Computed values

Within rev-vdW-DF2, BH2* dissociation to BH* + H* at the (10-15) surface of ruthenium (remark: not checked against measurements) is found to have a reaction energy at infinite separation of the adsorbed species of -0.20 eV.
Within optB88-vdW//r²SCAN+rVV10, the reaction O-H* + Hf(MeCp)2Me2 → O-Hf(MeCp)2Me* + CH4 (Hf(MeCp)2Me2 = dimethylbis(methylcyclopentadienyl)hafnium) at a full inhibitor layer of (dimethylamino)trimethylsilane (bound by SiMe3(NMe2) + H* → SiC3H9* + C2H7N; 2.8 per nm²) on a-SiO2 slab with 4.1 surface OH per nm² (1.45 nm² cell) (remark: not checked against measurements; a spectator ligand has slipped on or left its metal; one patch of a glass that a learned potential made; the slab has a lower form) is found to have an adsorbed-product state energy with respect to the isolated reactants of 0.62 eV and a reaction energy from the separated reactants to the separated products of 0.25 eV.
Mo(OH)F4* → MoF4* + OH* on Mo(110) was studied in r²SCAN+rVV10//rev-vdW-DF2 (remark: this method puts whole depositions too far uphill), where its reaction energy at infinite separation of the adsorbed species equals -0.55 eV.
the dissociation of adsorbed SiBrCl2 into adsorbed SiCl2 and Br on Si/Ti-terminated C54 TiSi2(131) (a < b < c setting) was studied in optB88-vdW//rev-vdW-DF2 (remark: not checked against measurements), where its reaction energy at infinite separation of the adsorbed species equals -1.09 eV.
Within optB88-vdW//rev-vdW-DF2, CCH2CH2CCCH2CHC* → CCH2CH2C* + CCH2CHC* on Ir(211) (remark: not checked against measurements) is found to have a reaction energy at infinite separation of the adsorbed species of -0.28 eV.
Within r²SCAN+rVV10//rev-vdW-DF2, breakdown of CCC already adsorbed on Al-terminated Al3Ti(110) into C2* and adsorbed C (remark: not checked against measurements) is found to have a reaction energy at infinite separation of the adsorbed species of 1.74 eV.
Within rev-vdW-DF2, the reaction CH3N* → CH3* + N* on Si-terminated hexagonal MoSi2(10-11) (remark: not checked against measurements) is found to have a reaction energy at infinite separation of the adsorbed species of 0.17 eV.